the gas-phase ion-pair formation e⁻ + ZrF3(NH2) → ZrF3⁺ + NH2⁻ + e⁻ / r²SCAN-D4//ωB97X-D3(BJ) (remark: not checked against measurements) / thermochemical threshold energy at 0 K 11.51 eV
SiI3N(CH3)2* → SiI2N(CH3)2* + I* on the Si-terminated C54-TiSi2(111) surface / r²SCAN+rVV10//rev-vdW-DF2 (remark: not checked against measurements) / reaction energy (each species adsorbed separately) -1.26 eV
uncovered (111) face of iridium, surface Ir atom (bonded to H and 9 Ir; level with the adsorbate-free surface's top heavy atom; one of 4 alike) beside reacted SiH3(NiPr2) (split into C6H14NSi (on Ir) and 3 × H (on Ir)), at a coverage of 0.98/nm² / r²SCAN ΔSCF on r²SCAN+rVV10 geometries (remark: its lab check passed, but had no case like this; other products may be lower) / core-level Ir 4f7/2 binding energy (from the Fermi level, calibrated to one measured line) 60.36 eV / core-level Ir 4f7/2 binding-energy shift (relative to the substrate's own line) -0.45 eV / initial-state part of the Ir 4f7/2 shift (relative to the substrate's own line) -0.46 eV / final-state (screening) part of the Ir 4f7/2 shift (relative to the substrate's own line) 0.01 eV
Ca/Ti co-substituted wurtzite AlN with cation-site fractions of 16.7% Ca and 16.7% Ti, (0001) film, -1% epitaxial strain, one Al32Ca8Ti8N48 SQS supercell / HSE06 on r²SCAN+rVV10 geometries (remark: this method missed its lab check) / theoretical band gap (counting any defect levels) 2.5 eV